Computed values

| Compound | Space group | Method | Remark | Energy of formation [eV per atom] |
|---|---|---|---|---|
| In2AlGaN3As | Cm | PET-MAD-S 1.6 (machine-learned potential) | - | -0.32 |
| ScGeIO6 | P312 | HSE | - | -1.27 |
| NaTlIn2Cl4 | P2/m | vdW-DF2 | - | -1.56 |
| ordered AgInS1.5Se0.5 | C2 | PET-MAD-S 1.6 (machine-learned potential) | - | -0.57 |
| ordered In0.5Ga1.5PBi | Amm2 | DFT-LDA | - | -0.03 |
| Sr4Br7Cl | P-43m | PET-OMAD-S (machine-learned potential) | - | -2.30 |
| ordered In0.5Al0.5Bi | Pmmn | r²SCAN | - | 0.12 |
| Ca2HfZrP4 | P2/m | GGA-PBEsol | - | -1.31 |
| ordered HfTe0.75Se0.25 | I4mm | r²SCAN | doubtful: it includes the strain energy of another functional's geometry | -0.87 |
| potassium hexahydridosilicate | Fm-3m | r²SCAN | - | -0.25 |
| CaMg2Ni2 | I4/mmm | vdW-DF2 | - | -0.30 |
| Ca3Tl3SeS2Cl3 | Cm | r2SCAN+rVV10 | - | -1.83 |